At the r²SCAN level, Ga2MgN4Si (No. 31) shows a formation energy from the elements of -1.00 eV/atom.
According to r²SCAN, Zr4Pt13Au3 (Pmm2) has a formation energy from the elements of -0.88 eV/atom.